Formula  Symmetry  System  Functional  Remark  γ_surf [J m⁻²]
BiFeO3(111)  #9  -  r2SCAN+U  may be polar  0.95
Pt2TiO6  P42/mnm  (110) surface  DFT-r2SCAN  -  1.43
CsZnInAs2  P42/mmc  (001) surface  r2SCAN+rVV10  -  0.37
MgSi3P2(103)  #119  -  DFT-r2SCAN  may be polar  1.07
pyrite CuS2(210)  -  -  DFT-r2SCAN  -  0.45
Rb5PdO2Te(101)  #123  -  r2SCAN+rVV10  -  0.32
Na5Ca2LaN2(0001)  #156  -  r2SCAN+rVV10  -  0.39
Sn3WO6(110)  #15  -  DFT-r2SCAN  perhaps lowered by a distortion  0.24